Computed values

With MS-B86bl, we obtain for Ga1 O3 V1 (R-3) (lattice fixed to that of VAlO3) (remark: doubtful: so small a gap may close between the k-points) a computed band gap of 0.07 eV.
Calculations on SrYO4 (Cm) with PBEsol (remark: doubtful: a missing or small moment may come from starting with too little spin, or none; without LO-TO splitting) yield an ω_max(Γ) of 1035 cm^-1.
Calculations on La1 Li1 Te2 (P3m1) with PBEsol yield a mh* (harmonic average over directions) of 0.501 m_e, a GH of 6.40 GPa, a polycrystalline Young's modulus (Hill) of 17.80 GPa, a C11 of 52.16 GPa and a C12 of 17.48 GPa.
With optB86b-vdW, we obtain for Ag1 Au1 Hf1 Zn1 (F-43m) a mean atomic volume of 17.3 Å3/atom.
With PBEsol, we obtain for V2Co (I4/mcm) a bulk modulus of 225 GPa.
Calculations on Ag2 S3 Si1 (Cc) ([010] axis strained by -3%, remaining dimensions unchanged) with PBEsol yield a strain energy per atom of 6.501 meV per atom and an axial stress under uniaxial loading (tensile positive) of -3.401 GPa.
Calculations on TiTaZrAl5 (P4/mmm) with HSE06 yield a min. optical phonon freq. at Γ (imag. as negative) of 140.2 cm^-1.
Calculations on RbK4CuO2Se (P4/mmm) with r²SCAN yield a min. optical phonon freq. at Γ (imag. as negative) of 58.15 cm^-1, an orientationally averaged electronic relative permittivity εr,∞ of 3.090 and a static refractive index n(0) averaged over directions of 1.758.
Calculations on ordered Ga0.4Al0.6P0.2Sb0.8 (R3m) ([0001]–[11-20] shear strain: +3%) with MACE-MPA-0 (machine-learned potential) (remark: without LO-TO splitting) yield an ω_max(Γ) of 385 cm^-1.
Calculations on Ca6 S5 Se1 (P-62m) with PET-OMat-S+D3(BJ) (machine-learned potential) yield a bulk modulus of 58 GPa.
Calculations on ordered LiAlSe0.5Te1.5 (P3m1) with r2SCAN+rVV10 yield an enthalpy of formation of -0.16 eV per atom.
Calculations on wolframite-type MgWO4 (P2/c) (+2% biaxial strain in the (001) plane) with HSE06 yield a computed lowest direct bandgap of 5.005 eV, a strain energy per atom of 6.460 meV per atom and an average in-plane normal stress (+ tensile, − compressive) of 4.532 GPa. Experiment gives unstrained MgWO4 (wolframite, P2/c) a band gap of 4.06 eV (direct, optical absorption).
Calculations on Sn3As2P (C2/m) with r2SCAN+rVV10 yield a computed band gap of 0.32 eV.
With PBEsol, we obtain for ordered Zn0.5Mg0.5Se0.25Te0.75 (R3m) a mean atomic volume of 28.8 Å3/atom.
Calculations on Hf2 Nb1 Rh6 Zn3 (Immm) with HSE06 yield a mean atomic volume of 14.9 Å3/atom.
Calculations on Ir1 Mn3 (Pm-3n) with PBEsol (remark: not the ground state) yield a bulk modulus of 272 GPa.